{"compound": "monoclinic ZrSc4O", "space_group": "C2/c", "method": "SevenNet-0 (machine-learned potential)", "lowest optical phonon at the zone centre (negative if imaginary) [cm⁻¹]": -242.4}
{"compound": "orthorhombic PdPtMn2", "space_group": "Pmmm", "method": "N12", "remark": "not the ground state; doubtful: it includes the strain energy of another functional's geometry", "formation energy [eV per atom]": -0.12}